DFT results

We ran GGA-PBEsol on volume diffusion of Se in fcc Ag (remark: the same calculation in r2SCAN missed its lab check) and found that its energy of substitutional Se relative to the lowest-energy Se configuration there is 0.00 eV and its relative energy of the substitutional Se–vacancy pair on Ag sites, referenced to the most stable Se state there is 0.76 eV.